Simulation summary

## amorphous multicomponent oxide with In, Ga and Zn cations in a mole ratio of 1:3:2, Zn atom (bonded to 4 O; 3.23 Å from the defect) at an O vacancy holding one H (charge -1; as H on metal; the missing O was bonded to 2 In and 1 Ga; nearest metals Ga at 1.8 Å, In at 1.8 Å, In at 2.0 Å, Ga at 3.2 Å and Ga at 3.2 Å)
HSE06 on r2SCAN geometries results
remark: such values missed their lab check; a learned potential made the glass; it may ionize in a larger cell; metals trap two of the electrons, and in HSE06 such forms are almost never as stable as charge +1
⁶⁷Zn quadrupole coupling C_Q (eQV_zz/h): 24.0 MHz

## pristine NiAl(110), Br atom (bonded to Al and 2 Ni of the surface; one of 2 alike) of reacted Br2 (split into 2 × Br (on Al and Ni)), adsorbate coverage of 1.08 per nm²
r2SCAN ΔSCF on r2SCAN+rVV10 geometries results
remark: its lab check passed, but had no case like this; other products may be lower
binding energy E<sub>b</sub> of the bromine 3d5/2 level with respect to the Fermi energy after calibration to one experimental line: 69.27 eV

## GaN (P63mc), wurtzite structure, in tension along [2-1-10], other stresses relaxed
r2SCAN results
lateral strain ε<sub>lat</sub> normal to the plane containing the load axis and [0001] at 27.5% longitudinal tensile strain: -12.0 %

## monoclinic HfO<sub>2</sub> (P2<sub>1</sub>/c, #14), carbon hopping between interstitial positions, path: the lowest for long-range travel along one line, charge +4
PBEsol results
remark: a rival form or path lies close; not checked against measurements
migration volume (positive if pressure raises the barrier): -11.3 Å³
∂E<sub>m</sub>/∂ε<sub>biax</sub> in the (001) plane, tensile strain positive: -64 meV/%
change in migration barrier per unit tensile strain, uniaxial stress along [100]: 187 meV/%

## bare Ru(0001), RuO4 adsorbed on a full inhibitor layer of benzotriazole (bound by benzotriazole → C6H5N3*; 1.9 per nm²), less one molecule per cell,, 1.57 nm² cell, gas at 10 Pa
transition-state theory on rev-vdW-DF2//r2SCAN+rVV10 results
remark: not checked against measurements; its electronic state is in doubt; with estimated vibrations
log10(equilibrium coverage) of the molecularly adsorbed species at 250 °C, as a fraction of sites and with reactions neglected: 0.0

## IrI adspecies on the Si-terminated (011) surface of IrSi (cell axes b < a < c)
RPBE//rev-vdW-DF2 results
remark: the same calculation in rev-vdW-DF2 missed its lab check
formation energy referenced to solid Ir and gas-phase HI and H<sub>2</sub>: -0.44 eV

## Cu2O(100) with 5.6 bridging OH per nm² (a model of copper's native oxide), reaction MoO2Br2 → MoO2Br* + Br* (with one of the surface's OH pulled off it and onto the Mo), 1.43 nm² cell, gas at 10 Pa
transition-state theory on r2SCAN+rVV10 results
remark: this method missed its lab check on sticking probabilities; an electron probably moves on adsorption
activation energy for reaction out of the adsorbed state from the Arrhenius equation at 250 °C: 0.44 eV
log10(ν / s⁻¹) of the reaction out of the adsorbed state at 250 °C: 12.8
log10 k<sub>fwd</sub> (k<sub>fwd</sub> in s⁻¹, adsorbed reactant) at 250 °C: 8.6
log10 of the one-way (forward) rate per site in s⁻¹ at 250 °C, with no reverse reaction: 4.1

## N_S in free-standing monolayer penta-PdS<sub>2</sub>
r2SCAN+rVV10 with spin–orbit coupling results
remark: such values missed their lab check
(0/+1) thermodynamic transition level above the valence band edge: -0.15 eV
(0/+1) thermodynamic transition level below the conduction band edge: 1.56 eV
defect level ε(+1/0) with respect to the vacuum level: -5.90 eV
(-1/0) thermodynamic transition level above the valence band edge: 1.60 eV
(-1/0) thermodynamic transition level below the conduction band edge: -0.19 eV
defect level ε(0/-1) with respect to the vacuum level: -4.14 eV

## cubic GaP (F-43m, #216), Li in an interstitial site at the intrinsic (111) stacking fault, q = +1, with respect to the lowest-energy bulk site on the polar fault's low-energy side
r2SCAN (VASP) results
remark: not checked against measurements; uncertain by about 0.005 eV from the potential step across the fault
relative energy of the site coordinated by 1 P and 1 Ga atoms, 1.5 Å from the fault centre towards the anion-terminated face: 0.607 eV
site energy at 1.6 Å from the fault center toward the cation face, next to 3 P and 3 Ga: -0.005 eV
site energy at 4.3 Å from the fault center toward the anion face, next to 4 P: -0.011 eV
site energy at 4.3 Å from the fault center toward the cation face, next to 4 Ga and 6 P: 0.219 eV
site energy at 5.1 Å from the fault center toward the cation face, next to 4 P: -0.004 eV
site energy at 10.7 Å from the fault center toward the anion face, next to 4 P: 0.001 eV

## hexagonal BN, gold in an interstitial position
G0W0 from r2SCAN + r2SCAN+rVV10 relaxation energies results
remark: a lower state may be missing; spin-orbit coupling matters here, and is left out; less sure for a partly filled d or f shell; the host's gap may be too narrow; not converged with the cell's size; not checked against measurements
(0/+1) thermodynamic transition level above the valence band edge: 3.52 eV
(-1/0) thermodynamic transition level above the valence band edge: 3.86 eV

## electron-induced dipolar dissociation of gaseous GeHFCl into Cl⁻ and GeHF⁺
r2SCAN-D4//ωB97X-D3(BJ) results
remark: not checked against measurements
minimum energy thermochemically required for the reaction at 0 K: 8.86 eV

## added Mo atom in a-Ta<sub>50</sub>N<sub>32</sub>O<sub>18</sub>, relaxed from the largest voids, site-averaged
PBEsol on r2SCAN geometries results
remark: the same calculation in r2SCAN missed its lab check; a learned potential made the glass; some hops end in hardly any well; a lower path may be missing; the glass settled further at some sites; single hops understate the barrier to diffusion
lowest single-hop migration barrier: 1.44 eV
E<sub>sol</sub> at the saddle point of the easiest hop, referenced to bulk Mo: 2.25 eV